DFT results

4H-SiC(000-1), with one H on each top C atom, recoil ejection of CH from the surface, surface-normal impulse toward the vacuum on all of CH, linked to the slab by 3 C–Si bonds, its C located 1.10 Å below the uppermost atom, 0.98 nm² cell at 0 K by r2SCAN meta-GGA → mean length of its C-Si bonds to the surface (before the kick) 1.87 Å, C-H bond length within the group (before the kick) 1.10 Å, net Bader charge on the group before the kick -2.06 e